crystal & symmetry & method & V/N [Å³ per atom] \\
\hline
La2Cu2Te & R-3m & r²SCAN & 26.4 \\